First-principles data

Zn7BeTeSe7 [P3m1] by r2SCAN -> ρ 5.23 g/cm^3, ΔE vs. competing phases 36 meV per atom
Ba7Sc6Al2O19 [P6_3/mmc] by r2SCAN -> ρ 5.13 g/cm^3, ΔE vs. competing phases -14 meV per atom, energy of cohesion 6.37 eV per atom
TaNi2Ru [Cmcm] by r2SCAN -> ρ 12.90 g/cm^3, ΔE vs. competing phases -1 meV per atom, energy of cohesion 6.18 eV per atom, N(E_F) 0.61 per eV per atom
Al2Si2O7 [C2/m] by r2SCAN -> ρ 3.43 g/cm^3, ΔE vs. competing phases 81 meV per atom, energy of cohesion 6.38 eV per atom [experiment: Al2Si2O7 (metakaolinite): density 2.6 g/cm³ (298 K)]
SrZnBeO3 [Cc] by r2SCAN -> ρ 4.96 g/cm^3, ΔE vs. competing phases 50 meV per atom, energy of cohesion 5.09 eV per atom
cubic perovskite rubidium calcium fluoride by r2SCAN -> ρ 3.44 g/cm^3, ΔE vs. competing phases -8 meV per atom, energy of cohesion 4.81 eV per atom [experiment: density 3.429 g/cm³ (cubic perovskite, 298 K, X-ray density)]
Nd2IrAg [P21/m] by r2SCAN -> ρ 9.64 g/cm^3, ΔE vs. competing phases -21 meV per atom, N(E_F) 0.65 per eV per atom
Ba3MgSn3 [Pmmn] by r2SCAN -> ρ 5.06 g/cm^3, ΔE vs. competing phases 14 meV per atom, energy of cohesion 3.28 eV per atom, N(E_F) 0.19 per eV per atom
PoS (polonium monosulfide) [P4_2/mmc] by r2SCAN+rVV10 -> ρ 6.35 g/cm^3, ΔE vs. competing phases 71 meV per atom, energy of cohesion 2.70 eV per atom, N(E_F) 0.26 per eV per atom
BaZr4Tc3Sb [P4/nmm] by r2SCAN -> ρ 7.31 g/cm^3, ΔE vs. competing phases 10 meV per atom, energy of cohesion 5.71 eV per atom, N(E_F) 0.66 per eV per atom
LuMgNi4 [F-43m] by r2SCAN -> ρ 8.87 g/cm^3, ΔE vs. competing phases -35 meV per atom, energy of cohesion 4.48 eV per atom, N(E_F) 0.69 per eV per atom
AlAsO3 (aluminum arsenite) [P6_322] by r2SCAN+rVV10 -> ρ 4.04 g/cm^3, ΔE vs. competing phases 0 meV per atom, energy of cohesion 5.41 eV per atom
GaTiF7 [P3_121] by r2SCAN -> ρ 3.32 g/cm^3, ΔE vs. competing phases 21 meV per atom, energy of cohesion 4.80 eV per atom
Mg6Ni16P7 [Fm-3m] by r2SCAN -> ρ 6.36 g/cm^3, ΔE vs. competing phases 22 meV per atom, energy of cohesion 4.27 eV per atom, N(E_F) 0.39 per eV per atom
BaNiO2 [Cmcm] by r2SCAN+rVV10 -> ρ 6.04 g/cm^3, ΔE vs. competing phases 103 meV per atom, energy of cohesion 5.22 eV per atom
Cu2Mg7Ti9N18 [C2/m] by r2SCAN -> ρ 4.65 g/cm^3, ΔE vs. competing phases 93 meV per atom, energy of cohesion 5.46 eV per atom, N(E_F) 0.09 per eV per atom